Calculated properties

1. tetragonal PTO, (100) plane strained biaxially by +1%: LDA energy relative to the unstrained cell 1.737 meV/atom, mean in-plane stress, positive in tension 2.219 GPa
2. Ag<sub>4</sub>SiGeSe<sub>6</sub> (space group Cm): MACE-MPA-0 (machine-learned potential) energy of formation -0.23 eV per atom
3. Ba<sub>2</sub>HfZrN<sub>4</sub> (space group I-4): HSE06 computed smallest direct gap 3.144 eV
4. MoCu<sub>3</sub> (space group P6<sub>3</sub>/mmc), fixed MoIr<sub>3</sub> cell: BEEF-vdW (remark: doubtful: the average over energy may be far from the value at the Fermi level itself, and can even change the other way) density of states within about 0.2 eV of the Fermi level 1.017 states/eV per atom